First-principles data

With r2SCAN+rVV10, we obtain for C11H16ClNO3 in P-1 a calculated band gap of 2.3 eV.
Calculations on NbH10C4OS2Cl3 in P1 with r2SCAN+rVV10 shifted to the HSE06 gap yield a n (λ = 589 nm, E at 44° to c) of 1.84, a principal refractive index at 589 nm (14° from b) of 1.87 and a n (λ = 589 nm, E at 50° to c) of 1.93.
With DFT-r2SCAN, we obtain for RbSm(CO3)2 in C2/c a modulus of rigidity of 24.6 GPa, a modulus of elasticity in tension of 64.9 GPa, a Poisson's ratio ν of 0.32, a theoretical density of 4.19 g/cm3, a bulk modulus (K) of 54.5 GPa and a universal anisotropy index A^U of 4.7.
With DFT-r2SCAN, we obtain for HfTi2TaN4 (hafnium titanium tantalum nitride) in P2/m a bare intraband plasma frequency ħω_p of 7.91 eV, a minimum Drude plasma frequency over polarization directions of 7.44 eV, an energy of the lowest-lying plasmon of 15.64 eV, a localized surface plasmon resonance quality factor −ε_1/ε_2 at 633 nm of 4.3, an opaque-surface solar absorptance α_sol of 16 % and a T_lum (film thickness 10 nm) of 56 %.